Calculated properties

crystal  case  functional  remark  pre-modification mean ICOHP of the back bonds to Co that survive, at surface Si that becomes bonded to 1 added S [eV]  final-state average ICOHP of the unbroken back bonds to Co of surface Si atoms having 1 added S neighbours [eV]
pristine CoSi₂(111) slab with Si-Co-Si trilayer termination after S adsorption at 3.6 per nm²  cell area 1.10 nm²  r²SCAN+rVV10  a rebuilt layer, which a real surface needn't reach; from a provisional projection  -2.43  -2.03